Relaxed structures from a DFT study of these cases:
- an O vacancy with added H near the interface of orthorhombic Hf0.5Zr0.5O2(100) on amorphous SiO2
- an O vacancy near the interface of orthorhombic Hf0.5Zr0.5O2(100) on amorphous SiO2

They can include metastable forms and reference structures, such as a clean host or a free molecule. Learned potentials proposed many of the starting structures, and made any amorphous part.

A periodic cell (HHf25O173Si37Zr25, charge +1), relaxed in r2SCAN:
261
Lattice="11.3069 0 0 0.0483 11.343 0 0 0 25.8547" pbc="T T T"
O 11.204 10.252 0.022
O 6.752 1.044 0.121
O 2.882 5.996 0.099
O 9.321 1.846 0.247
O 4.951 7.647 0.224
O 0.37 6.767 0.272
O 7.275 8.831 0.268
O 4.895 4.104 0.387
O 2.46 10.916 0.367
Zr 9.124 4.093 0.932
Zr 2.427 1.825 0.953
Hf 1.11 4.971 0.953
Hf 3.563 9.294 1.065
Zr 11.302 8.581 1.174
Hf 5.924 2.757 1.336
Zr 4.641 5.829 1.272
Zr 6.842 10.691 1.273
Hf 10.472 0.59 1.429
Hf 8.238 7.371 1.391
O 8.806 10.721 1.74
O 4.264 1.576 1.771
O 10.929 3.67 1.821
O 6.594 6.178 1.847
O 1.871 8.423 1.869
O 7.69 3.301 2.411
O 5.328 10.066 2.406
O 0.939 1.069 2.461
O 2.033 3.382 2.454
O 9.918 7.907 2.546
O 3.184 5.561 2.625
O 8.898 5.587 2.582
O 6.493 1.008 2.736
O 4.167 7.894 2.662
O 11.046 10.213 2.682
O 0.695 6.114 2.922
O 5.287 4.011 2.996
O 7.495 8.643 2.976
O 3.015 10.706 3.027
O 9.788 1.606 3.101
Zr 4.603 0.493 3.62
Zr 0.263 2.834 3.619
Zr 7.058 5.096 3.642
Zr 2.426 7.311 3.617
Zr 9.273 9.676 3.718
Hf 7.954 1.796 4.019
Hf 3.433 4.061 4.011
Hf 10.305 6.282 4.014
Hf 5.658 8.572 3.963
Hf 1.259 10.866 3.983
O 3.497 1.97 4.461
O 10.338 4.222 4.524
O 5.824 6.51 4.473
O 1.25 8.776 4.499
O 8.094 11.083 4.526
O 0.509 1.265 5.043
O 5.069 10.321 5.035
O 7.3 3.539 5.061
O 2.762 5.793 5.115
O 9.577 8.071 5.056
O 8.472 5.811 5.231
O 6.184 1.281 5.345
O 1.683 3.538 5.252
O 3.948 8.066 5.272
O 10.716 10.366 5.279
O 4.688 4.233 5.724
O 0.192 6.502 5.721
O 6.967 8.794 5.685
O 2.475 11.065 5.727
O 9.171 1.998 5.766
Zr 2.308 1.783 6.298
Zr 9.107 4.065 6.307
Zr 4.577 6.327 6.288
Zr 0.079 8.612 6.276
Zr 6.854 10.872 6.295
Hf 10.371 0.615 6.62
Hf 8.126 7.407 6.597
Hf 3.652 9.66 6.621
Hf 5.857 2.863 6.674
Hf 1.364 5.117 6.669
O 6.431 6.215 7.126
O 1.929 8.536 7.142
O 4.136 1.728 7.2
O 10.946 3.965 7.193
O 8.682 10.822 7.187
O 0.825 1.118 7.631
O 7.619 3.423 7.743
O 3.144 5.642 7.709
O 9.89 7.942 7.653
O 5.401 10.223 7.671
O 11.044 10.202 7.841
O 8.785 5.672 7.87
O 4.281 7.967 7.887
O 6.525 1.147 8.009
O 1.984 3.382 7.981
O 7.51 8.549 8.345
O 9.759 1.748 8.443
O 0.749 6.255 8.364
O 3.059 10.802 8.395
O 5.232 3.941 8.453
Zr 6.937 5.217 8.936
Zr 2.505 7.415 8.898
Zr 9.217 9.726 8.895
Zr 4.735 0.63 8.983
Zr 0.168 2.871 8.979
Hf 10.209 6.411 9.201
Hf 1.214 10.819 9.168
Hf 5.699 8.7 9.305
Hf 7.924 1.928 9.372
Hf 3.419 4.034 9.376
O 5.688 6.603 9.717
O 1.217 8.76 9.678
O 10.333 4.353 9.888
O 3.508 1.96 10.014
O 8.296 11.281 10.003
O 0.595 1.197 10.169
O 2.709 5.811 10.297
O 9.607 8.139 10.25
O 5.167 10.46 10.276
O 8.407 5.97 10.43
O 10.708 10.361 10.372
O 7.298 3.706 10.465
O 3.885 8.202 10.583
O 6.185 1.458 10.676
O 1.578 3.528 10.707
O 7.034 8.963 10.963
O 4.646 4.29 11.092
O 11.299 6.525 11.073
O 9.179 2.221 11.159
O 2.273 10.845 11.157
Zr 9.056 4.276 11.537
Zr 4.438 6.401 11.486
Zr 0.133 8.655 11.463
Zr 2.168 1.56 11.553
Hf 10.012 0.428 11.655
Zr 6.756 10.968 11.709
Hf 8.231 7.561 11.847
Hf 1.204 5.24 11.93
Hf 5.913 3.06 12.141
O 6.376 6.388 12.194
O 1.817 8.238 12.344
Hf 3.348 9.503 12.337
O 8.483 11.185 12.636
O 0.257 1.469 12.714
O 10.799 3.943 12.741
O 2.971 5.833 12.887
O 9.87 8.208 12.908
O 10.988 10.344 12.937
O 3.476 1.058 13.014
O 8.777 5.833 13.025
O 5.15 10.415 13.113
O 6.097 1.292 13.198
O 4.604 7.756 13.232
O 7.462 3.814 13.296
O 1.879 3.308 13.362
O 7.284 8.321 13.549
Si 0.286 2.82 13.592
O 4.558 3.484 13.632
Si 6.104 7.267 13.602
Si 4.79 0.528 13.812
O 0.77 5.877 13.849
Si 10.314 9.327 14.011
Si 7.812 5.184 14.172
O 2.674 9.91 14.2
Si 3.185 3.575 14.426
Si 2.249 6.178 14.382
O 6.501 6.06 14.662
O 0.253 8.78 14.871
O 9.167 9.727 15.094
O 2.89 4.944 15.236
Si 1.829 9 15.215
O 2.479 7.506 15.259
O 4.762 0.678 15.448
O 2.884 2.395 15.514
O 8.712 5 15.515
H 9.008 1.395 15.651
Si 0.02 1.973 15.806
O 0.291 0.399 15.905
O 9.562 1.921 16.253
Si 4.122 1.848 16.396
O 9.413 7.455 16.428
O 5.114 3.146 16.566
Si 9.139 9.051 16.584
Si 9.403 5.871 16.711
O 1.715 9.691 16.713
O 0.625 2.874 16.978
O 10.873 5.228 16.984
Si 0.463 10.624 17.132
O 7.538 3.037 17.375
O 7.709 9.268 17.359
O 10.364 9.813 17.357
Si 8.836 2.258 17.813
Si 6.067 3.574 17.797
O 3.664 1.441 17.902
Si 11.239 3.983 17.949
O 8.688 5.571 18.119
O 6.152 5.148 18.171
O 0.617 0.195 18.463
O 8.531 0.865 18.512
O 9.946 3.151 18.518
Si 7.059 8.977 18.846
Si 7.384 5.854 19.009
O 5.611 2.708 19.079
O 0.831 4.383 19.195
O 7.372 7.442 19.201
O 5.461 9.069 19.183
Si 4.266 1.846 19.375
O 1.381 6.927 19.634
O 0.766 9.445 19.847
O 7.777 10.05 19.826
Si 8.566 0.071 19.951
Si 0.368 10.988 19.97
O 4.685 0.497 20.124
Si 1.256 5.463 20.314
O 10.122 11.093 20.331
O 3.342 2.674 20.427
O 7.515 5.148 20.445
Si 1.597 8.265 20.527
O 3.151 8.707 20.529
Si 4.756 8.794 20.644
O 2.7 5.116 20.911
O 1.109 0.449 21.103
O 7.992 1.057 21.07
O 5.143 4.371 21.218
O 5.312 7.444 21.347
Si 3.626 3.93 21.457
O 0.228 5.538 21.568
Si 4.74 0.159 21.716
Si 6.639 4.659 21.717
O 5.173 9.945 21.71
O 0.928 8.012 21.987
O 7.309 3.308 22.262
O 3.332 0.391 22.414
Si 7.3 1.708 22.363
O 5.81 1.102 22.471
Si 1.758 0.651 22.565
Si 0.435 6.65 22.755
O 6.548 5.78 22.878
Si 5.519 7.035 22.909
O 3.415 3.704 23.049
O 1.457 2.137 23.132
O 4.119 6.707 23.625
O 10.398 6.721 23.643
O 8.127 1.38 23.722
O 1.249 10.927 23.659
O 1.642 6.295 23.75
O 6.213 8.235 23.761
Si 2.547 2.859 24.141
Si 2.84 6.965 24.627
O 3.343 1.737 24.968
O 2.679 8.487 25.148
Si 7.949 1.876 25.238
Si 10.206 6.418 25.247
Si 5.896 8.678 25.265
Si 1.153 11.089 25.253
O 1.886 3.579 25.489
O 10.705 4.778 25.517
O 7.459 3.379 25.605
O 5.221 10.103 25.639
O 0.606 1.214 25.777
O 8.655 5.873 25.808
O 9.697 7.96 25.838

A periodic cell (HHf25O173Si37Zr25, charge +3), relaxed in HSE06:
261
Lattice="11.3069 0 0 0.0483 11.343 0 0 0 25.8547" pbc="T T T"
O 2.884 6.041 0.04
O 11.238 10.268 0.099
O 6.762 1.116 0.17
O 0.408 6.825 0.221
O 5.003 7.687 0.214
O 7.314 8.88 0.246
O 9.335 1.936 0.294
O 4.901 4.162 0.395
O 2.503 10.967 0.368
Zr 2.436 1.869 0.92
Zr 9.148 4.163 0.923
Hf 1.127 5.031 0.904
Hf 3.606 9.306 0.969
Zr 4.638 5.884 1.23
Zr 11.316 8.579 1.201
Zr 6.845 10.724 1.231
Hf 5.932 2.821 1.343
Hf 10.477 0.621 1.415
Hf 8.245 7.41 1.361
O 4.254 1.661 1.788
O 10.946 3.776 1.836
O 6.592 6.22 1.842
O 8.795 10.785 1.755
O 1.903 8.514 1.851
O 0.933 1.115 2.444
O 7.697 3.371 2.421
O 5.328 10.136 2.363
O 2.034 3.415 2.49
O 9.896 7.964 2.547
O 3.177 5.614 2.588
O 8.904 5.644 2.575
O 4.184 7.941 2.628
O 6.496 1.06 2.739
O 11.033 10.249 2.696
O 0.704 6.263 2.893
O 5.293 4.083 3.005
O 7.495 8.715 2.951
O 9.811 1.68 3.09
O 3.031 10.807 3.063
Zr 4.605 0.555 3.577
Zr 0.264 2.876 3.581
Zr 7.057 5.16 3.604
Zr 2.439 7.37 3.563
Zr 9.26 9.73 3.684
Hf 5.66 8.637 3.911
Hf 1.262 10.911 3.945
Hf 7.969 1.857 3.981
Hf 3.437 4.12 3.993
Hf 10.316 6.351 3.99
O 3.559 2.035 4.51
O 10.395 4.306 4.519
O 5.843 6.588 4.461
O 1.283 8.825 4.505
O 8.135 11.158 4.535
O 0.541 1.31 5.003
O 7.323 3.604 5.038
O 5.091 10.386 5.008
O 2.771 5.858 5.096
O 9.606 8.135 5.052
O 8.481 5.882 5.198
O 3.973 8.131 5.249
O 1.73 3.575 5.329
O 10.732 10.405 5.264
O 6.204 1.337 5.356
O 9.21 2.093 5.727
O 4.731 4.335 5.701
O 0.201 6.569 5.732
O 6.994 8.88 5.652
O 2.495 11.132 5.726
Zr 2.338 1.791 6.25
Zr 9.126 4.144 6.231
Zr 4.611 6.391 6.221
Zr 0.106 8.67 6.243
Zr 6.872 10.917 6.244
Hf 10.385 0.671 6.533
Hf 5.901 2.943 6.61
Hf 8.158 7.496 6.554
Hf 3.684 9.713 6.574
Hf 1.366 5.183 6.673
O 6.46 6.335 7.099
O 1.955 8.627 7.138
O 10.941 4.037 7.183
O 8.677 10.929 7.179
O 4.087 1.968 7.321
O 0.805 1.238 7.57
O 7.664 3.494 7.686
O 3.183 5.719 7.691
O 9.905 8.052 7.66
O 5.397 10.334 7.65
O 8.822 5.767 7.82
O 11.062 10.303 7.819
O 4.292 8.064 7.873
O 6.492 1.243 7.997
O 1.898 3.573 8.245
O 7.542 8.677 8.319
O 9.761 1.759 8.399
O 5.33 4.094 8.372
O 0.771 6.372 8.356
O 3.075 10.961 8.373
Zr 7.009 5.324 8.845
Zr 2.509 7.52 8.847
Zr 9.248 9.847 8.847
Zr 4.73 0.707 8.947
Zr 0.04 2.918 8.914
Hf 1.227 10.97 9.123
Hf 3.576 4.156 9.235
Hf 10.223 6.535 9.171
Hf 7.923 1.967 9.303
Hf 5.73 8.783 9.264
O 1.205 8.857 9.631
O 5.734 6.689 9.663
O 10.323 4.443 9.887
O 8.307 11.334 10.024
O 0.963 1.463 10.083
O 3.639 2.11 10.245
O 5.18 10.544 10.25
O 7.321 3.751 10.334
O 2.744 5.848 10.277
O 9.622 8.333 10.28
O 8.424 6.079 10.373
O 10.764 10.591 10.368
O 6.243 1.505 10.646
O 3.903 8.265 10.56
O 4.712 4.432 11.006
O 11.217 6.699 11.021
O 7.047 9.001 10.969
O 9.27 2.282 11.055
O 2.187 10.758 11.141
Zr 8.936 4.308 11.417
Zr 4.563 6.489 11.408
Zr 0.146 8.823 11.384
Hf 9.932 0.49 11.737
Zr 2.325 1.374 11.67
Zr 6.765 10.963 11.669
O 1.046 3.821 11.786
Hf 1.412 5.867 11.949
Hf 8.301 7.612 11.86
Hf 5.623 2.943 11.991
O 6.448 6.526 12.136
O 1.806 8.07 12.251
Hf 3.418 9.478 12.401
O 0.293 1.504 12.573
O 8.428 11.222 12.68
O 3.27 5.778 12.944
Si 0.329 3.053 13.028
O 8.671 5.743 12.964
O 10.046 8.107 12.97
O 10.994 10.319 12.991
O 3.373 0.256 13.087
O 5.823 1.272 13.149
O 3.539 2.811 13.05
O 7.035 3.864 13.146
O 4.656 7.82 13.143
O 5.377 10.212 13.111
O 10.116 3.607 13.276
Si 6.145 7.358 13.562
O 7.397 8.323 13.573
Si 4.824 0.224 13.878
O 1.015 5.747 13.895
H 9.921 4.033 14.131
Si 7.588 5.125 14.059
Si 10.385 9.257 14.055
O 1.2 3.07 14.341
O 2.87 9.485 14.334
Si 2.547 5.792 14.431
Si 2.812 3.068 14.512
O 6.388 6.107 14.595
O 0.398 8.874 15.102
O 3.164 4.505 15.165
O 9.271 9.57 15.167
O 8.526 4.786 15.346
O 2.694 7.067 15.391
Si 2.149 8.559 15.363
O 4.901 0.306 15.495
O 2.998 1.901 15.572
O 9.292 7.175 16.2
O 0.608 11.259 16.316
Si 4.272 1.494 16.452
O 5.228 2.807 16.484
Si 9.283 5.593 16.575
Si 9.054 8.738 16.575
O 10.717 4.859 16.745
Si 0.431 9.705 16.677
O 9.764 1.279 16.807
O 1.896 9.053 16.897
O 0.685 2.605 17.202
Si 0.017 1.131 17.253
O 7.625 2.782 17.326
O 7.669 9.048 17.347
O 10.395 9.241 17.418
Si 6.159 3.324 17.707
Si 11.143 3.805 17.93
O 3.817 1.151 17.965
Si 8.854 1.985 17.958
O 6.166 4.92 17.979
O 8.649 5.457 18.028
O 9.868 3.064 18.632
O 0.186 0.591 18.75
Si 6.978 8.792 18.846
O 8.334 0.822 18.92
Si 7.309 5.655 18.895
O 5.65 2.609 19.052
O 0.659 4.538 19.074
O 7.166 7.227 19.092
O 5.403 9.024 19.21
Si 4.341 1.737 19.413
O 1.338 7.015 19.563
O 0.915 9.63 19.661
O 7.769 9.76 19.848
Si 0.209 11.02 20.068
Si 1.175 5.536 20.213
Si 8.505 11.152 20.167
O 4.811 0.492 20.285
O 3.325 2.604 20.342
O 7.445 4.965 20.333
Si 1.556 8.365 20.431
O 10.012 10.759 20.519
O 3.128 8.671 20.569
Si 4.724 8.761 20.687
O 2.606 5.056 20.752
O 0.92 0.443 21.235
O 5.05 4.351 21.162
Si 3.532 3.897 21.343
O 7.843 0.585 21.408
O 5.317 7.412 21.354
O 0.206 5.652 21.512
Si 6.573 4.525 21.623
O 5.097 9.881 21.804
Si 4.702 0.103 21.854
O 0.778 8.163 21.851
O 7.182 3.123 22.118
O 3.236 0.37 22.402
Si 7.198 1.562 22.481
Si 1.676 0.625 22.621
O 5.709 0.998 22.746
Si 0.404 6.789 22.664
O 6.558 5.659 22.787
O 3.287 3.703 22.946
Si 5.577 6.949 22.883
O 1.382 2.1 23.211
O 1.664 6.489 23.621
O 4.19 6.667 23.648
O 10.408 6.792 23.621
O 1.228 10.879 23.718
O 8.131 1.446 23.802
O 6.31 8.123 23.758
Si 2.506 2.88 24.107
Si 2.876 7.007 24.556
O 3.346 1.81 24.967
O 2.766 8.526 25.106
Si 10.226 6.477 25.213
Si 5.957 8.678 25.21
Si 7.959 1.952 25.291
Si 1.167 11.098 25.29
O 1.873 3.613 25.48
O 10.715 4.841 25.511
O 5.283 10.113 25.571
O 7.465 3.449 25.654
O 0.613 1.227 25.791
O 8.675 5.925 25.795
O 9.725 7.998 25.852

A periodic cell (HHf25O173Si37Zr25, charge +1), relaxed in HSE06:
261
Lattice="11.3069 0 0 0.0483 11.343 0 0 0 25.8547" pbc="T T T"
O 11.22 10.221 0.042
O 6.765 1.026 0.136
O 2.882 5.976 0.109
O 9.324 1.834 0.249
O 4.953 7.636 0.24
O 0.363 6.746 0.289
O 7.272 8.82 0.278
O 4.916 4.108 0.401
O 2.466 10.905 0.376
Zr 9.125 4.076 0.936
Zr 2.423 1.8 0.95
Hf 1.106 4.947 0.951
Hf 3.561 9.273 1.069
Zr 11.3 8.552 1.183
Hf 5.929 2.744 1.34
Zr 4.641 5.818 1.272
Zr 6.839 10.675 1.277
Hf 10.468 0.564 1.427
Hf 8.234 7.353 1.396
O 4.254 1.582 1.786
O 10.918 3.679 1.844
O 8.796 10.708 1.754
O 6.583 6.172 1.869
O 1.86 8.425 1.893
O 7.69 3.293 2.417
O 5.337 10.059 2.419
O 0.929 1.054 2.461
O 2.021 3.363 2.457
O 3.194 5.549 2.629
O 8.884 5.574 2.595
O 9.913 7.892 2.55
O 6.487 0.995 2.736
O 4.155 7.888 2.674
O 11.033 10.191 2.688
O 0.703 6.121 2.935
O 5.295 4.004 3.004
O 7.5 8.634 2.982
O 3.021 10.713 3.033
O 9.793 1.599 3.096
Zr 4.6 0.477 3.61
Zr 0.258 2.811 3.611
Zr 7.051 5.08 3.641
Zr 2.419 7.29 3.612
Zr 9.266 9.654 3.714
Hf 7.956 1.778 4.014
Hf 3.433 4.042 4.005
Hf 10.302 6.262 4.015
Hf 5.657 8.557 3.966
Hf 1.257 10.844 3.979
O 3.515 1.955 4.476
O 10.355 4.21 4.535
O 5.84 6.499 4.489
O 1.269 8.761 4.518
O 8.112 11.071 4.534
O 0.515 1.245 5.033
O 5.072 10.311 5.034
O 7.309 3.524 5.056
O 2.766 5.777 5.111
O 9.582 8.055 5.056
O 1.688 3.514 5.248
O 8.479 5.789 5.239
O 6.2 1.261 5.344
O 3.963 8.043 5.284
O 10.722 10.339 5.276
O 4.697 4.232 5.718
O 0.196 6.499 5.722
O 6.978 8.792 5.683
O 2.48 11.058 5.723
O 9.182 1.995 5.757
Zr 2.311 1.76 6.28
Zr 9.108 4.046 6.295
Zr 4.582 6.303 6.279
Zr 0.077 8.591 6.267
Zr 6.856 10.852 6.284
Hf 10.365 0.592 6.603
Hf 8.126 7.392 6.595
Hf 3.651 9.642 6.615
Hf 5.862 2.845 6.66
Hf 1.363 5.099 6.657
O 6.428 6.218 7.138
O 4.128 1.738 7.207
O 10.935 3.968 7.2
O 1.919 8.534 7.155
O 8.676 10.813 7.189
O 0.817 1.107 7.609
O 7.621 3.417 7.731
O 3.141 5.631 7.694
O 9.89 7.929 7.652
O 5.401 10.212 7.659
O 11.034 10.187 7.834
O 8.78 5.66 7.875
O 4.265 7.957 7.894
O 6.512 1.142 7.994
O 1.971 3.369 7.963
O 7.519 8.545 8.343
O 9.764 1.748 8.428
O 5.251 3.945 8.433
O 0.754 6.25 8.36
O 3.062 10.803 8.383
Zr 0.159 2.843 8.944
Zr 6.944 5.199 8.924
Zr 2.493 7.398 8.88
Zr 9.217 9.713 8.886
Zr 4.731 0.613 8.964
Hf 1.211 10.803 9.147
Hf 10.21 6.391 9.199
Hf 3.438 3.997 9.333
Hf 5.703 8.685 9.293
Hf 7.918 1.908 9.357
O 5.694 6.587 9.716
O 1.228 8.748 9.686
O 10.378 4.342 9.913
O 3.519 1.942 10.004
O 8.301 11.269 9.974
O 0.612 1.184 10.138
O 9.62 8.124 10.249
O 2.707 5.773 10.27
O 5.172 10.445 10.252
O 7.311 3.695 10.446
O 8.426 5.945 10.431
O 10.71 10.355 10.363
O 6.195 1.444 10.647
O 3.882 8.165 10.586
O 1.599 3.496 10.665
O 7.03 8.951 10.954
O 4.649 4.29 11.058
O 11.328 6.509 11.087
O 2.282 10.838 11.145
O 9.177 2.213 11.151
Zr 0.125 8.657 11.446
Zr 2.161 1.526 11.542
Zr 9.059 4.255 11.538
Zr 4.45 6.37 11.45
Hf 10.003 0.419 11.656
Zr 6.74 10.962 11.688
Hf 1.213 5.14 11.812
Hf 8.223 7.547 11.84
Hf 5.919 3.05 12.122
O 6.374 6.366 12.17
Hf 3.337 9.485 12.316
O 1.786 8.258 12.358
O 8.466 11.131 12.581
O 0.276 1.493 12.671
O 10.836 3.967 12.73
O 2.864 5.849 12.835
O 9.891 8.174 12.906
O 10.972 10.332 12.925
O 3.462 1.077 13
O 8.786 5.815 13.021
O 5.124 10.414 13.083
O 6.071 1.279 13.151
O 4.583 7.675 13.232
O 7.474 3.811 13.259
O 1.854 3.369 13.377
O 7.266 8.282 13.532
Si 0.265 2.802 13.63
O 4.548 3.517 13.572
Si 6.099 7.22 13.588
Si 4.772 0.527 13.797
O 0.772 5.962 13.963
Si 10.307 9.319 14.003
Si 7.82 5.16 14.173
H 0.085 6.592 14.209
O 2.673 9.93 14.172
Si 3.196 3.586 14.404
Si 2.361 6.244 14.372
O 6.489 6.014 14.635
O 0.271 8.716 14.81
O 9.166 9.674 15.081
O 2.952 4.991 15.186
Si 1.828 9.046 15.2
O 2.518 7.558 15.251
O 4.757 0.688 15.421
O 2.931 2.436 15.5
O 8.714 5.036 15.514
O 0.292 0.429 15.905
Si 11.144 1.983 15.851
O 9.564 1.974 16.241
Si 4.152 1.869 16.389
O 9.445 7.45 16.428
O 5.148 3.151 16.565
Si 9.142 9.044 16.59
Si 9.39 5.871 16.748
O 1.684 9.715 16.681
O 0.636 2.903 16.924
O 10.855 5.231 17.002
Si 0.441 10.67 17.116
O 10.367 9.816 17.335
O 7.559 3.084 17.41
O 7.711 9.226 17.363
Si 8.883 2.251 17.697
Si 6.095 3.581 17.808
O 3.683 1.445 17.883
Si 11.226 3.948 17.94
O 8.662 5.612 18.142
O 6.134 5.162 18.19
O 0.625 0.176 18.478
O 8.524 0.896 18.487
O 9.938 3.153 18.532
Si 7.053 8.984 18.856
Si 7.357 5.867 19.033
O 5.594 2.73 19.082
O 0.828 4.376 19.18
O 7.347 7.454 19.248
O 5.448 9.069 19.183
Si 4.263 1.858 19.36
O 1.356 6.914 19.636
O 7.755 10.088 19.801
Si 8.551 0.115 19.907
O 0.719 9.424 19.871
Si 0.337 10.971 19.973
O 4.671 0.511 20.119
Si 1.236 5.445 20.303
O 10.096 11.103 20.317
O 3.327 2.674 20.412
O 7.486 5.155 20.465
Si 1.573 8.251 20.523
O 3.125 8.697 20.502
Si 4.728 8.794 20.632
O 2.678 5.107 20.912
O 1.083 0.41 21.122
O 7.988 1.07 21.064
O 5.116 4.365 21.252
Si 3.599 3.918 21.45
O 5.274 7.453 21.36
O 0.221 5.523 21.573
Si 4.724 0.165 21.704
Si 6.616 4.655 21.73
O 5.125 9.946 21.701
O 0.932 7.988 21.995
O 7.281 3.306 22.283
O 3.321 0.413 22.412
Si 7.293 1.704 22.353
O 5.81 1.08 22.468
Si 1.743 0.624 22.568
Si 0.432 6.631 22.755
O 6.526 5.785 22.885
Si 5.5 7.038 22.91
O 3.364 3.676 23.04
O 1.421 2.096 23.16
O 4.112 6.709 23.647
O 8.114 1.378 23.723
O 10.4 6.698 23.655
O 1.264 10.892 23.673
O 1.631 6.29 23.768
O 6.197 8.234 23.77
Si 2.519 2.831 24.139
Si 2.832 6.95 24.639
O 3.329 1.729 24.982
Si 7.952 1.862 25.238
O 2.674 8.465 25.18
Si 10.207 6.399 25.255
Si 5.894 8.665 25.274
Si 1.16 11.062 25.26
O 1.871 3.549 25.501
O 10.698 4.761 25.532
O 7.465 3.359 25.626
O 5.224 10.086 25.665
O 0.605 1.181 25.788
O 8.66 5.852 25.829
O 9.697 7.937 25.852
